Simulation summary

DFT-HSE06 run on tetragonal In8AuSc2 [P4/mmm, tetragonal] finished: density of states within about 0.4 eV of the Fermi level = 0.363 states/eV per atom
DFT (LDA) run on tetragonal AuCuRu4Sc6 [I4/mmm, tetragonal], +3% shear deformation between [100] and [001] finished: density of states within about 0.4 eV of the Fermi level = 0.511 states/eV per atom
DFT-r2SCAN run on tetragonal Co10Cu2MoW3 [P4/mmm, tetragonal] finished: density of states within about 0.4 eV of the Fermi level = 0.701 states/eV per atom, spin polarisation near the Fermi level = -22.62 %, largest spin moment on one atom = 1.678 μB
AM05 run on trigonal MoNbTe4 [P-3m1, trigonal] finished: density of states within about 0.4 eV of the Fermi level = 0.475 states/eV per atom
mBEEF run on monoclinic Fe5VS8 [Pm, monoclinic], pressurized to 10 GPa finished: density of states within about 0.4 eV of the Fermi level = 0.515 states/eV per atom
DFT (LDA) run on orthorhombic CuAg2AsSe4 [Aem2, orthorhombic] finished: density of states within about 0.4 eV of the Fermi level = 0.527 states/eV per atom
WC run on rhombohedral AuPd [R-3m, rhombohedral] (remark: doubtful: the k-mesh, or the interpolation on it, may be too coarse) finished: density of states within about 0.4 eV of the Fermi level = 0.914 states/eV per atom
r2SCAN-L run on cubic GaNiW4S8 [F-43m, cubic] (remark: doubtful: the average over energy may be far from the value at the Fermi level itself, and can even change the other way) finished: density of states within about 0.4 eV of the Fermi level = 0.447 states/eV per atom